Simulation summary

compound & space group & case & functional & result \\
\hline
Zn3CdO2S2 & C2 & +3% biaxial strain in the (001) plane & DFT-r2SCAN & energy relative to the unstrained structure 9.969 meV atom⁻¹; mean in-plane stress σ$_{∥}$ (positive = tensile) 3.248 GPa \\
BeCd$_{2}$HgSe$_{4}$ & No. 25 & - & DFT-PBEsol & E$_{f}$ -0.49 eV/atom \\
In$_{4}$NPAs$_{2}$ & No. 115 & - & PET-OMAD-S (machine-learned potential) & E$_{f}$ -0.04 eV/atom \\
YMgRh$_{2}$Ge$_{2}$ & No. 164 & - & PET-OMat-S (machine-learned potential) & lowest ω$_{opt}$(Γ) (< 0 if imaginary) 113.5 cm^-1 \\